We ran r²SCAN+rVV10 on (Mg, Si)-codoped w-AlN with Mg on 8.33% and Si on 8.33% of cation sites (unstressed, disorder represented by a single Al₄₀Mg₄Si₄N₄₈ quasirandom cell) and found that its average Born dynamical charge of Al transverse to the c axis is 2.54 e, its mean Z*∥(Al), parallel to c is 2.69 e, its average Born dynamical charge of Mg transverse to the c axis is 1.81 e, its mean Z*∥(Mg), parallel to c is 1.95 e, its average Born dynamical charge of Si transverse to the c axis is 3.09 e and its mean Z*∥(Si), parallel to c is 3.22 e. When a full inhibitor layer of acetone (bound by acetone → C3H5O* + ½ H2) on clean (0001) surface of ruthenium (1.57 nm² surface unit cell, packing density 4.4 molecules/nm²) is calculated with rev-vdW-DF2//r²SCAN+rVV10 (remark: r2SCAN+rVV10 missed its lab check on layers' densities and losses), the mean reaction energy, ΔE_rxn, per molecule is -0.90 eV and the ΔE for re-adding the most weakly bound molecule to the layer is -0.62 eV. We ran TASK on r²SCAN geometries on heavily indium-doped 3C-SiC (F-43m, doping concentration 1.8×10²¹ cm⁻³, 3.7% C-site substitution) (neutral dopants on a regular lattice, r2SCAN cell of the dopant-free crystal, SOC off) (remark: not checked against measurements) and found that its projection of the CBM state onto In is 5.7 % and its conduction-band-edge spin splitting ΔEc (minority − majority) is 0.030 eV. We ran HSE06 on ZrO₂:(Al,F) in the polar Pca2₁ phase, 3.12% cation-site Al and 1.56% anion-site F (fully relaxed, one Zr₃₁AlO₆₃F special quasirandom structure (SQS), single-domain, x_1 along the long axis and x_3 along P, with P referenced to fluorite) (remark: not checked against measurements) and found that its e33 is -1.41 C/m², its e31 is -2.24 C/m², its e32 is -1.83 C/m², its e15 is -0.41 C/m² and its e24 is 0.61 C/m². We ran r²SCAN on an O atom (bonded to 1 In, 2 Ga and 1 Zn at 1.88 to 2.45 Å) in amorphous InGaZnO₄ cooled from the melt at 3 K/ps (pristine structure from quench run 1) (remark: such values missed their lab check; a learned potential made the glass) and found that its ¹⁷O quadrupole coupling constant (C_Q) is -5.10 MHz and its EFG asymmetry parameter η is 0.88. When gaseous InMe2F⁺ (doublet, cation of: fluorodimethylindium) is calculated with ωB97X-D3(BJ), the smallest indium–carbon internuclear separation (central atom to ligand) is 2.095 Å, the longest In–C distance from the central atom to a ligand is 2.494 Å, the indium–fluorine distance is 1.891 Å, the angle subtended at In by two C atoms is 110 deg, the smallest C–In–F bond angle is 90 deg and the largest carbon–indium–fluorine bond angle is 160 deg. We ran r²SCAN+rVV10 on sphalerite-structure AlN:(Zn,Hf) with 16.7 at.% Zn and 16.7 at.% Hf relative to all cations (unstressed, disorder represented by a single Al₃₂Zn₈Hf₈N₄₈ quasirandom cell) (remark: not checked against measurements) and found that its a-axis lattice constant is 4.493 Å. When a Br atom (no bond to the surface; accepting 3 H bonds from N) of reacted HBr (split into Br (with no bond to the surface) and H (on N)) on AlN(0001) surface with 3/4 of the topmost Al atoms terminated by NH₂ and the remaining 1/4 by NH₃ (surface coverage 1.00 nm⁻²) is calculated with r²SCAN+rVV10 (remark: the slab has an unscreened polarization field; other products may be lower), the shortest H···acceptor distance among hydrogen bonds accepted from N is 2.17 Å and the z − z(top heavy atom of the adsorbate-free surface) is 2.6 Å. When HfCp(NMe2)3 adsorbed on Co(0001), with a full layer of H in fcc hollows (undissociated, 1.19 molecules/nm²) is calculated with rev-vdW-DF2 (remark: not checked against measurements), the E_ads (negative for stable adsorption) is -0.88 eV. We ran r²SCAN-D4//ωB97X-D3(BJ) on gaseous Mn(CO)3 (name: tricarbonylmanganese) (remark: not checked against measurements; a ground state's spin is unsure) and found that its electron affinity (adiabatic) is 1.67 eV. When the gas-phase dissociative ionization e⁻ + Ru(allyl)(CO)3 → Ru(allyl)(CO)2⁺ + CO + 2 e⁻ is calculated with r²SCAN-D4//ωB97X-D3(BJ) (remark: not checked against measurements), the reaction threshold energy from thermochemistry at 0 K is 8.73 eV. We ran HSE06-D3(BJ)//r²SCAN+rVV10 on the reaction [C2H5O]* + Ru(tmm)(CO)3 → [C2H5O]Ru(tmm)(CO)2* + CO (Ru(tmm)(CO)3 = tricarbonyl(trimethylenemethane)ruthenium) at a full inhibitor layer of ethanol (bound by EtOH + OH* → C2H5O* + H2O; 5.4 per nm²), less one molecule per cell, on a-Al₂O₃ with an OH site density of 7.2 sites/nm² (1.11 nm² supercell) (remark: not checked against measurements; one patch of a glass that a learned potential made; the separated products may be too high; the slab has a lower form) and found that its overall reaction energy, separated reactants to separated products is 1.21 eV.